First-principles data

HSE06-D3(BJ)//r²SCAN+rVV10 with a ωB97M-V cluster correction run on mono-F-terminated Si(100)-(2×1) (one F bonded to each dimer atom), etch step (*Si)SiF3 + F(g) → *Si• + SiF4(g) (F• breaking the last Si-Si back bond; once the site has reacted with 2 F2), surface area of 1.18 nm² per cell (remark: r2SCAN+rVV10 missed its lab check on barriers; its electronic state is in doubt; no saddle was found; semilocal DFT tends to lower or remove radicals' barriers) finished: overall activation barrier including product desorption (maximum energy increase from any state to a subsequent one) = 0.38 eV
r²SCAN+rVV10 on rescaled rev-vdW-DF2 geometries run on O diffusion toward the bulk at the Rh(111) surface, O areal density 1.8 nm⁻², initial state: most stable surface site, final state: most stable subsurface site no deeper than 2.15 Å (remark: the slab may have a lower magnetic state) finished: Ea (overall, without ZPE) = 3.40 eV
rev-vdW-DF2 run on inward diffusion of C at the Ir(111) surface, 1.7 C atoms/nm², from its most stable site up to 2.15 Å deep to that 2.15 to 4.3 Å deep finished: Ea (overall, without ZPE) = 2.98 eV, zero-point vibrational energy (ZPVE) correction to the barrier height = 0.02 eV, attempt frequency ν0 (T = 300 °C) = 5.8e+12 s⁻¹
rev-vdW-DF2 run on F out-diffusion at the stepped Mo(321) surface, 1.8 at./nm² of F, subsurface-to-surface migration between the most stable sites, starting depth up to 2.15 Å (remark: not checked against measurements; a host atom moved far off its site) finished: Ea (overall, without ZPE) = 0.36 eV, zero-point vibrational energy (ZPVE) correction to the barrier height = 0 eV, attempt frequency ν0 (T = 300 °C) = 3.2e+12 s⁻¹